Computed values

According to vdW-DF3-opt1, Ni2Rh4Ti2B in I4/mmm has a mean density of states in a window of roughly ±0.4 eV centred on EF of 0.561 states/eV per atom.

At the PBEsol level, a neutral N interstitial in NbZn2Al in P4/mmm (32-atom cell) shows a mean density of states in a window of roughly ±0.4 eV centred on EF of 0.294 states/eV per atom.

At the r²SCAN+rVV10 level, Cu substituting for Pt (3-fold site) in Pt2S3 in R-3m (1 in 12) shows a mean density of states in a window of roughly ±0.4 eV centred on EF of 0.244 states/eV per atom.

At the HSEsol level, a sheet of As5P in Aem2 (2 layers) (remark: doubtful) shows an electron affinity (EA) of 3.9 eV.

According to PBEsol, a neutral Y vacancy in YCuSi in P4/nmm (24-atom cell) has a mean density of states in a window of roughly ±0.4 eV centred on EF of 0.453 states/eV per atom.

According to PET-MAD-S 1.6 (machine-learned potential), Li at the Rh position (Li_Rh) in RhNb3 in Pm-3n (1 in 8) has a ΔE_sub of 2.5 eV.

At the HSE06 level, S at the Se position (S_Se) in Pd5Se2 in P-1 (1 in 8) (remark: doubtful: it includes the strain energy of another functional's geometry) shows a ΔE_sub of 0.0 eV.

At the r²SCAN+D3(BJ) level, F at the O position (F_O) (site 2 of 3) in InAgSe2O8 in C2/m (1 in 32) (remark: doubtful: it includes the strain energy of another functional's geometry) shows a ΔE_sub of -0.7 eV.

According to PBEsol, a neutral missing Fe atom (v_Fe) (13-fold site) in Th2Zn17-type Fe17Y2 (38-atom cell, Y-rich) has an energy of formation of 2.0 eV.

At the LAK level, Sb at the As position (Sb_As) (site 2 of 5) in BeAs2 in C2/c (1 in 16) (remark: doubtful: it includes the strain energy of another functional's geometry) shows a ΔE_sub of 0.5 eV.

At the HSE06 level, Cd3Mg2S3Te2 in R3m shows a formation energy per atom of -0.9 eV/atom.

At the MACE-MPA-0 (machine-learned potential) level, a neutral Ag interstitial (Ag_i) in VAg3Se4 in P-43m (32-atom cell, from the pure elements) shows an energy of formation of 0.3 eV.

At the r2SCAN level, a (1 0 0)-oriented Al2AgSrSi surface in Imm2 (6.3 Å film) shows a specific surface energy of 1.1 J m⁻².

At the PET-OMat-S (machine-learned potential) level, Ga2Ir2ScMg in P-3m1 (remark: without LO-TO splitting) shows a highest-frequency Γ mode without LO–TO splitting of 353 cm^-1.

According to r2SCAN, Ti2Pd3Au4 in C2/m has a computed band gap Eg of 0.0 eV.

According to HSE12s, the (311) surface of VRh3 in Pm-3m (4.5 Å film) has a computed band gap Eg of 0.0 eV.

According to MACE-MPA-0 (machine-learned potential), Zn2La4O in I4/mmm has a bulk modulus B0 of 57 GPa.

At the vdW-DF3-opt2 level, chalcopyrite CuBSe2 in I-42d shows a computed largest gap near EF of 1.452 eV and a computed E_LUMO − E_HOMO of 1.452 eV.

At the PBEsol level, a (1 0 0)-oriented CuRu4Nb3 surface in I4/mmm (11.0 Å film) shows a specific surface energy of 2.6 J m⁻².

At the rev-vdW-DF2 level, a neutral Ga antisite on the Pt site (Ga_Pt) (site 1 of 3) in GaZn3Pt4Ca2 in P-4m2 (30-atom cell) shows a mean density of states in a window of roughly ±0.4 eV centred on EF of 0.387 states/eV per atom.

According to TM, Ir at the W position (Ir_W) in χ-Co3W (1 in 6) (remark: doubtful: it includes the strain energy of another functional's geometry) has a ΔE_sub of 0.9 eV.

According to SevenNet-l3i5+D3(BJ) (machine-learned potential), elpasolite cesium sodium lanthanum bromide has a mean atomic volume of 38 Å³/atom.

At the HSE06 level, CdHg3Mg4S2Se6 in Cm shows a mean atomic volume of 27 Å³/atom.

According to r²SCAN+D3(BJ)-ATM, a neutral missing Hf atom (v_Hf) (site 3 of 5) in ZrHf5N4O6 in Cm (32-atom cell) has a computed largest gap near EF of 2.640 eV and a computed E_LUMO − E_HOMO of 0.160 eV.